Simulation summary

NbMo2Ga (Fm-3m) was studied in r2SCAN, where its volume equals 15.8 Å³/atom. CuZnAuSiTe4 (I-4) was studied in r2SCAN, where its density equals 6.43 g/cm³, its energy above competing phases equals 49 meV/atom and its cohesive energy equals 3.00 eV/atom. Within r2SCAN, NdMn2Ge2 (I4/mmm) is found to have a density of 6.98 g/cm³, an energy above competing phases of -121 meV/atom and a states at Fermi level of 0.45 per eV per atom. Within HSE06, MgPd3O6 (Cmmm) is found to have a volume of 10.8 Å³/atom. Within r2SCAN, the TlLaSe2 (0001) surface (R-3m) is found to have an ionization energy of 4.61 eV. Ca4ZrTiNb2O12 (P-1) was studied in r2SCAN, where its volume equals 12.2 Å³/atom. Within Boltzmann equation in the hybrid HSE06, Cs4AgNi2AuO8 (Cm) (temperature: 300) is found to have a mean width of the phonons, as a share of their frequency, at 300 K by the Boltzmann equation in HSE06 of 4.82 % and a share of the lattice thermal conductivity that is tunnelling between modes at 300 K by the Boltzmann equation in HSE06 of 16.95 %. SrGe5(P2Se6)3 (Pc) was studied in HSE06, where its calculated band gap equals 2.37 eV.